According to r2SCAN, cubic Laves phase GdRh2 has an ωp of 3.52 eV, an RMS Fermi velocity of 4.13 ×10⁵ m/s, a ρλ of 18.3 ×10⁻¹⁶ Ω m² and a current spin polarization of -41 %.

According to r2SCAN, orthorhombic CaAlSn (Pnma) has an ωp of 3.89 eV, an RMS Fermi velocity of 6.28 ×10⁵ m/s, a ρλ of 21.9 ×10⁻¹⁶ Ω m², a smallest principal plasma frequency of 3.03 eV, a max. plasma freq. of 4.51 eV and a product of resistivity and electron mean free path along the most favourable axis of 17.6 ×10⁻¹⁶ Ω m².